Calculated properties

AlScN<sub>2</sub> (space group P3m1, #156) was studied in HSE03, where its calculated energy band gap equals 4.1 eV.
Within PBEsol, TiSO<sub>5</sub> (space group Pnma, #62) (remark: doubtful) is found to have an average electron effective mass of 1.03 m_0.